Simulation summary

## Si(111), with one CH3 on each top Si atom, recoil ejection of CH3 from the surface, kick along the outward normal to the group CH3 as a whole, which has 1 C-Si bond to the surface and whose C lies 0.40 Å below the highest atom, 1.15 nm² cell at 0 K
r2SCAN results
length of its C-Si bond to the surface (before the kick): 1.90 Å
mean C-H bond length within the group (before the kick): 1.09 Å
total Bader charge of the group (before the kick): -0.66 e
Bader charge of the kicked C (before the kick): -0.71 e